Formula, Space group, Case, Theory, Magnetic moment [μB per atom]
NbCoNiSi2, No. 119, -, DFT (PBE), 0.1
CuO, -, "(101)-oriented film, approximately 8 Å thick, with Se on the outermost O sites", DFT-LDA, 0.0